Computed values

At the DFT-r2SCAN level, LaCu$_{2}$O$_{4}$ (C2/c) (remark: the magnetic order is undecided) shows a magnetic moment of 0.00 μB/atom. According to r²SCAN+rVV10, Sb (P-3m1) has a magnetic moment of 0.00 μB/atom. According to DFT-r2SCAN, Mg2TeSe (R-3m) has a magnetic moment of 0.00 μB/atom. At the DFT-r2SCAN level, Na$_{3}$CuFeO$_{4}$ (C222$_{1}$) shows a magnetic moment of 0.44 μB/atom. At the DFT-r2SCAN level, Al$_{3}$O$_{2}$ (P$\bar{3}$m1) shows a magnetic moment of 0.00 μB/atom. At the DFT-HSE06 level, YRe$_{3}$O$_{12}$ (P6$_{3}$/m) shows a magnetic moment of 0.00 μB/atom. According to DFT-r2SCAN, Sm$_{5}$Bi$_{3}$ (P6$_{3}$/mcm) (remark: 4f moments left out) has a magnetic moment of 0.06 μB/atom. According to r²SCAN+rVV10, KV(BO3)2 (R-3) has a magnetic moment of 0.00 μB/atom. According to r²SCAN+rVV10, CsKAgSb (P2$_{1}$/m) has a magnetic moment of 0.00 μB/atom. According to DFT-r2SCAN, Rb$_{2}$GeBr$_{6}$ (Fm$\bar{3}$m) has a magnetic moment of 0.00 μB/atom. At the DFT-r2SCAN level, Ca(BH$_{4}$)$_{2}$ (P$\bar{4}$m2) shows a magnetic moment of 0.00 μB/atom. At the DFT-r2SCAN level, ScMnCo$_{2}$Ge$_{2}$ (Pmn2$_{1}$) shows a magnetic moment of 0.00 μB/atom. At the DFT-r2SCAN level, ZrNbB$_{4}$ (P6/mmm) shows a magnetic moment of 0.00 μB/atom. According to HSE06+D3, CsTlO$_{2}$ (R$\bar{3}$m) has a magnetic moment of 0.00 μB/atom. According to HSEsol, HgGa$_{2}$Se$_{4}$ (I$\bar{4}$2m) has a magnetic moment of 0.00 μB/atom. According to HSEsol, PbBr$_{2}$ (P2$_{1}$/c) has a magnetic moment of 0.00 μB/atom. According to DFT-PBE, FeF$_{2}$ (Pbca) has a magnetic moment of 0.00 μB/atom. When FeF2 (amorphous) is measured, the saturation moment per atom is 1.3 μB (film, approximate; saturated at high field, below 21 K, magnetization). At the DFT-r2SCAN level, CsPd$_{3}$Bi$_{5}$ (P6mm) shows a magnetic moment of 0.00 μB/atom. At the r²SCAN+rVV10 level, LuYAg$_{2}$Se$_{4}$ (Imma) shows a magnetic moment of 0.00 μB/atom. According to PBE+U, CsNiO2 (Cmce) has a magnetic moment of 0.00 μB/atom. According to r²SCAN+rVV10, RuOF$_{2}$ (Pm) has a magnetic moment of 0.00 μB/atom. At the DFT-PBE level, ScMg5Pt6Sn3 (P3m1) shows a magnetic moment of 0.00 μB/atom. According to r²SCAN+U, MgNi$_{2}$MnO$_{4}$ (P2) has a magnetic moment of 0.25 μB/atom. According to r²SCAN+U, MgV$_{2}$O$_{4}$ (P1) (remark: the magnetic order is undecided) has a magnetic moment of 0.29 μB/atom. At the DFT-r2SCAN level, Ta$_{4}$Be$_{2}$C$_{3}$N$_{3}$ (R$\bar{3}$m) shows a magnetic moment of 0.00 μB/atom. According to HSEsol, Li$_{3}$Nb$_{3}$Se$_{2}$S$_{4}$ (P$\bar{6}$2m) has a magnetic moment of 0.00 μB/atom. At the r²SCAN+U level, ZrMo$_{2}$O$_{8}$ (P$\bar{3}$m1) shows a magnetic moment of 0.00 μB/atom. At the HSEsol level, greenockite (CdS) shows a magnetic moment of 0.00 μB/atom. According to r²SCAN+D3, Hg2As3Br (C2/c) has a magnetic moment of 0.00 μB/atom. According to DFT-HSE06, Fe$_{3}$Cr$_{7}$O$_{16}$ (P1) has a magnetic moment of 0.54 μB/atom. According to r²SCAN+U+rVV10, Pb$_{3}$FeAs$_{8}$O$_{24}$ (P$\bar{3}$1m) (remark: the magnetic order is undecided) has a magnetic moment of 0.11 μB/atom. According to DFT-r2SCAN, Y$_{3}$O$_{3}$N (Pm$\bar{3}$m) has a magnetic moment of 0.00 μB/atom.